First-principles data

When Cs2HgSn3Se8 (P212121) is measured, the band gap is 1.96 eV (orthorhombic). r2SCAN+rVV10 gives orthorhombic Cs2HgSn3Se8 (P212121, #19) a calculated E_gap of 1.40 eV.

HSE06 gives tetragonal Li4PtHgGe2 (P-4m2, #115) a calculated E_gap of 0.00 eV.

HSE06 predicts that rhombohedral CsCuCl2 (R-3m, #166) has a calculated E_gap of 4.87 eV.

HSE06 gives monoclinic C12H21NO2 (Cc, #9) a calculated E_gap of 7.21 eV.

HSE06 gives monoclinic SrAg2SnSe2S2 (C2, #5) a calculated E_gap of 0.83 eV.

HSE06 predicts that CsAg2AlF6 (R-3) has a calculated E_gap of 4.63 eV.

HSE06 predicts that monoclinic SrGa2UBr8 (P2/m, #10) has a calculated E_gap of 2.11 eV.

HSE06 gives triclinic C15H15N3O5S (P-1, #2) a calculated E_gap of 4.72 eV.

r²SCAN predicts that Ba2Mg3Cd (P63/mmc) has a calculated E_gap of 0.00 eV.

HSE06 predicts that monoclinic RbCuCrF6 (C2, #5) has a calculated E_gap of 4.19 eV.

r²SCAN gives orthorhombic Y6CuZn5 (Immm, #71) a calculated E_gap of 0.00 eV.

HSE06 gives triclinic KCeHg2Br8 (P-1, #2) a calculated E_gap of 3.12 eV.

r²SCAN gives orthorhombic CaLaIr2Al (Imm2, #44) a calculated E_gap of 0.00 eV.

HSE06 predicts that Ca6Co3FeO12 (C2) has a calculated E_gap of 2.63 eV.

HSE06 gives orthorhombic K3TaTe2S2 (Fmm2, #42) a calculated E_gap of 2.37 eV.

HSE06 predicts that tetragonal Ba2CdGe2O7 (P-421m, #113) has a calculated E_gap of 4.62 eV.